With LDA, we obtain for GaAlB2N4 (space group Cm) (-2% biaxial strain in the (100) plane) a conduction-band effective mass of 0.58 m₀.
With GGA-PBEsol, we obtain for ScTaO4 (space group I-4m2) (+3% uniaxial strain along [100]) a conduction-band effective mass of 0.47 m₀.
With GLLB-SC, we obtain for double perovskite cesium sodium yttrium chloride a conduction-band effective mass of 1.39 m₀.
Calculations on AuAsP2O7 (space group C2) (on the lattice of AuSbP2O7) with GGA-PBEsol yield a conduction-band effective mass of 1.19 m₀.
With r2SCAN+D3(BJ), we obtain for Cs2Ge2Cl3Br3 (space group Cm) a conduction-band effective mass of 0.15 m₀.
Calculations on In3GaTeSe3 (space group P3m1) with LAK yield a conduction-band effective mass of 0.12 m₀.
With GGA-PBE, we obtain for Cd2In3GaO8 (space group R-3m) a conduction-band effective mass of 0.15 m₀.
Calculations on LaSc3O6 (space group P3m1) (at the lattice parameters of LaY3O6) with r²SCAN yield a conduction-band effective mass of 1.12 m₀.
With GGA-PBEsol, we obtain for Zn2HfSnO6 (space group R3) a conduction-band effective mass of 0.27 m₀.
With RPBE, we obtain for Cd6S5Se (space group Cm) a conduction-band effective mass of 0.12 m₀.
Calculations on CdSnO2 (space group P4/nmm) (pressurized to 1.5 GPa) with r2SCAN+D3(BJ) yield a conduction-band effective mass of 0.48 m₀.
Calculations on BaFe2HfO6 (space group R3) with GGA-PBE (remark: doubtful) yield a conduction-band effective mass of 7.47 m₀.
Calculations on CaZn5O6 (space group Cm) with GGA-PBE yield a conduction-band effective mass of 0.20 m₀.
With LAK, we obtain for CdMg3Te4 (space group Cm) a conduction-band effective mass of 0.20 m₀.
Calculations on 6R-lead iodide with LDA yield a conduction-band effective mass of 0.32 m₀.
Calculations on MgCd2S3 (space group Pmn2_1) with LDA yield a conduction-band effective mass of 0.17 m₀.
Calculations on β-quartz silica ((11-20)-plane biaxial strain: -1%) with PBE+D3(BJ) yield a conduction-band effective mass of 0.53 m₀. When SiO2 (amorphous) is measured, the electron mass is 0.5 m_e (film, tunnelling effective mass, thermally grown thin oxide, Fowler-Nordheim tunnelling).
Calculations on PbCd5S2Se4 (space group Cm) with GGA-PBEsol yield a conduction-band effective mass of 0.20 m₀.
Calculations on GeSi5N8 (space group I-4) ((001)-plane biaxial strain: +3%) with GGA-PBE (remark: doubtful) yield a conduction-band effective mass of 0.66 m₀.
Calculations on Ge2SSe3 (space group C2) ((001) biaxial strain, ε_∥ = +2.4%, ε_⊥ = 0) with r²SCAN yield a conduction-band effective mass of 1.39 m₀.
With GGA-PBEsol, we obtain for LaBiAl2O6 (space group P4_2/mcm) (pressurized to 12 GPa) a conduction-band effective mass of 0.45 m₀.
With r²SCAN, we obtain for Ge3SiO8 (space group C2) a conduction-band effective mass of 0.49 m₀.
With PBE+D3(BJ), we obtain for InAl3O6 (space group Cm) ((001)-plane biaxial strain: +1%) a conduction-band effective mass of 0.33 m₀.
Calculations on MgLaLuO4 (space group I4mm) with LDA yield a conduction-band effective mass of 0.56 m₀.
Calculations on K2SnGeCl6 (space group Pm) ((100)-plane biaxial strain: +0.75%) with r²SCAN yield a conduction-band effective mass of 1.77 m₀.
Calculations on tantalum pentoxide (space group Pbam) ((010)-plane biaxial strain: -1.2%) with GGA-PBE yield a conduction-band effective mass of 0.73 m₀.
Calculations on GeZrO4 (space group P-4m2) with GGA-PBEsol yield a conduction-band effective mass of 0.26 m₀.
With r2SCAN+rVV10, we obtain for ruthenium tetroxide (space group C2/c) (pressurized to 4 GPa) a conduction-band effective mass of 2.96 m₀.
Calculations on InGaAlP3 (space group P3m1) (+2% biaxial strain in the (0001) plane) with GGA-PBEsol yield a conduction-band effective mass of 0.12 m₀.
With GGA-PBEsol, we obtain for Al5YN6 (space group P4/mmm) a conduction-band effective mass of 0.14 m₀.
With GGA-PBE, we obtain for NaLiC2 (space group Imm2) ((010)-plane biaxial strain: +2%) a conduction-band effective mass of 0.80 m₀.
Calculations on YScLa2O6 (space group P-3m1) with GGA-PBE yield a conduction-band effective mass of 0.52 m₀.